conversion of surface-bound Ir(N,N′-dimethylacetamidinato)(CO)2 into Ir(CH3NC(CH3)NCH2)(CO)2* and an adsorbed H atom on a (111) iridium surface with a coadsorbed CN layer of 6.2 per nm², 1.61 nm² cell, Me-amd: N,N'-dimethylacetamidinate; rev-vdW-DF2 (remark: this method missed its lab check on clean surfaces' barriers; the layer rearranges into a higher form than its reference, and a lower one may exist; the search may have missed a lower arrangement of the layer; the top lies below the separated reactants or products); forward activation barrier from the adsorbed reactant 0.89 eV; reverse Ea relative to isolated adsorbed products -0.06 eV; apparent activation barrier, referenced to the gas-phase reactant -2.84 eV
Hf(NH3)Cl3* → Hf(NH3)Cl2* + Cl* on Hf/N-terminated HfN(100); r2SCAN+rVV10//rev-vdW-DF2 (remark: the same calculation in rev-vdW-DF2 missed its lab check); forward activation barrier from the adsorbed reactant 0.39 eV
decomposition of SiCl4* to SiCl3* + Cl* over Co/Si-terminated CoSi(100) in the presence of coadsorbed CH2CHCH2 (3.4 nm⁻²), simulation cell of 1.17 nm² in the surface plane; rev-vdW-DF2 (remark: this method missed its lab check on clean surfaces' barriers; the layer rearranges into a higher form than its reference, and a lower one may exist); forward activation barrier from the adsorbed reactant 0.94 eV; apparent activation barrier, referenced to the gas-phase reactant 0.57 eV
H loss from SiH3Cl* to give SiH2Cl* and H* on the Si-terminated (111) facet of NiSi2 already carrying 15.6 Si adatoms per nm², simulation cell of 1.15 nm² in the surface plane; r2SCAN+rVV10//rev-vdW-DF2 (remark: the same calculation in rev-vdW-DF2 missed its lab check on clean surfaces' barriers); forward activation barrier from the adsorbed reactant 0.82 eV; apparent activation barrier, referenced to the gas-phase reactant 0.55 eV; difference in gas-referenced transition-state energy between the covered and clean surfaces (covered − clean) 0.29 eV